Calculated properties

Within HSE, Au2S (Pn-3m, no. 224) is found to have a calculated band-gap energy of 2.81 eV.
Within r2SCAN, quasi-harmonic to first order, Sc6Fe16Ga7Si (Fm-3m) is found to have a mean linear thermal expansion coefficient at 300 K from r2SCAN of 8.7 ppm/K, an average linear thermal expansion coefficient from 300 to 1000 K calculated with r2SCAN of 9.1 ppm/K, a r2SCAN-calculated mean Grüneisen constant at 300 K of 1.07 and an αV BT (300 K, r²SCAN) of 2.86 MPa/K.
Within r²SCAN, HfTaSi (P4/nmm) is found to have a heat of formation of -0.70 eV per atom.
NiTeO3 (R-3, no. 148) was studied in r2SCAN+U, where its net magnetization equals 0.00 μ_B/atom.